First-principles data

Task: estimate the ωB97M-V//r2SCAN+rVV10 result for HBr adsorbed on GaN(10-10) carrying a single NH2 on every top-layer Ga and a single H on every top-layer N (undissociated, 1.01 molecules/nm²) (remark: not checked against measurements; at best metastable, as a reacted form is lower in r2SCAN+rVV10).
Answer: adsorption energy, negative when adsorption is favourable -0.26 eV

Q: What does r2SCAN give for Ta at an interstitial site (Ta_i) in A-lanthanum oxide (in the lowest-lying minimum on its diffusion path) (remark: a rival form or path lies close; not checked against measurements)?
A: The relaxation volume in charge state +2 with the Fermi level at the valence band maximum is 17.8 Å3 and the relaxation volume of the defect with charge +2, electron chemical potential at the CBM is 18.4 Å3.

Q: What does ωB97M-V/SMD//B3LYP-D4 with no outer waters give for the aqueous conversion of [Ce(C4H4O5)(H2O)6]⁺ (tricapped trigonal prismatic, doublet, ligand bound by 1 alcohol OH and 2 carboxyl O, protonated at coordinated alcohol O) to [Ce(C4H4O5)(H2O)7]⁺ (dodecahedral, doublet, ligand bound by 1 carboxyl O, protonated at alcohol O) (balanced by liquid water; ligand, in any protonation state: L-malate) (remark: not checked against measurements)?
A: The standard Gibbs free energy change at 25 °C is 12.6 kJ mol⁻¹.

Task: estimate the r2SCAN result for an O atom (bonded to 3 Ga; 2.73 Å from the defect) at interstitial H (charge -1; as a hydroxyl; nearest metals Ga at 2.4 Å, Ga at 2.4 Å, Ga at 2.6 Å, Ga at 2.6 Å and Ga at 2.6 Å) in amorphous Ga2O3 (remark: such values missed their lab check; a learned potential made the glass; metals trap two of the electrons; includes a lasting rearrangement of the glass).
Answer: NQCC C_Q for ¹⁷O 5.66 MHz and asymmetry parameter η of the electric field gradient tensor 0.59

Q: What does HSE06 give for a Ni–Ga defect pair (Ni_i–Ga_Si) in silicon-I (charge 0, spin 1/2, about Cs symmetry, nucleus: Si with 4 Si at 2.36 Å, 5.88 Å from the atom with the most spin, mean of 2 alike) (remark: the isotropic part lacks core polarization)?
A: The weakest principal silicon-29 hyperfine coupling is -8.14 MHz, the ²⁹Si principal hyperfine coupling constant (intermediate in magnitude) is -8.50 MHz and the ²⁹Si A-tensor eigenvalue of greatest magnitude is -14.2 MHz.

Task: estimate the optB88-vdW//rev-vdW-DF2 result for ring ligand loss from adsorbed Ni(cyclo[C(CHCH3)CHCHCHCH]) to give Ni* and cyclo[C(CHCH3)CHCHCHCH]* on the Al termination of NiAl(100) (remark: the same calculation in rev-vdW-DF2 missed its lab check; the saddle is mainly another motion than the bond's breaking).
Answer: activation energy (Ea) relative to the adsorbed reactant state 0.58 eV

Q: What does PBEsol ΔSCF on r2SCAN+rVV10 geometries give for a C atom (in C5H7O2; bonded to 3 H and C; one of 2 alike) of reacted acetylacetone (enol) (split into C5H7O2 (on Hf) and H (on N)) on monoclinic HfO2(001) after amination, with bridge-bonded NH2 at 3.8 nm⁻² and bridge-bonded OH at 3.8 nm⁻² (0.95 nm⁻² coverage) (remark: not checked against measurements; the surface is metastable, as it has a lower form; other products may be lower)?
A: The C 1s BE shift relative to the free Hacac molecule (C bonded to 3 H and C), 2-atom average is -1.11 eV.

Q: What does HSE06-D3(BJ)//r2SCAN+rVV10 give for the reaction GaCl3(g) → GaCl2* + Cl* (dissociative adsorption; GaCl2 goes to the P atom and Cl to the In atom) at two bonded surface atoms (bare In and bare P) on clean InP(111)A-(2×2) surface (1.80 nm² simulation cell) (remark: not checked against measurements; other bonds change too)?
A: The reaction energy relative to the separated reactants is -3.17 eV.